Simulation summary

Within PBEsol+D3, CuI2Br (P2_1/m) (remark: doubtful: it includes the strain energy of another functional's geometry) is found to have a ΔHf of -0.42 eV atom⁻¹.

Within DFT-PBEsol, CuMoO4 (C2/c) is found to have a R at 589 nm of 27.18 %, a refractive index at 589 nm of 3.043, an imaginary refractive index (589 nm) of 0.607, a refractive index at 193 nm of 2.038 and an imaginary refractive index (193 nm) of 1.255.

Y2ScZn (P4mm) was studied in DFT (LDA) (remark: doubtful: it includes the strain energy of another functional's geometry), where its ΔHf equals -0.12 eV atom⁻¹.

The (001) face of CoHfGe (Pnma) (d_slab = 14.2 Å) was studied in DFT-r2SCAN, where its ⟨dNN⟩ equals 2.477 Å, its separation of the film's two opposite outermost atomic planes equals 12.95 Å and its shortest nearest-neighbor distance equals 2.318 Å.

Within DFT-r2SCAN, a La-for-Sr substitution (3-fold site) in InPd2Sr5 (Fmmm) (1 out of 20) is found to have a density of states within about 0.4 eV of the Fermi energy of 0.543 states/eV per atom.

lithium niobate-type magnesium titanate was studied in DFT (LDA), where its me* equals 1.84 m₀.

neptunium monophosphide (NpP) (Pm-3m) was studied in DFT-PBEsol, where its cell length a equals 3.323 Å, its calculated density equals 12.13 g/cc, its ⟨dNN⟩ equals 2.878 Å and its mean separation ⟨d⟩ between phosphorus and its 8 closest neighbors equals 2.878 Å.

A neutral vacancy on the N sublattice in ZnSr3N (Pm-3m) (calculated in a cell of 35 atoms) was studied in DFT-HSE06, where its density of states within about 0.4 eV of the Fermi energy equals 0.597 states/eV per atom.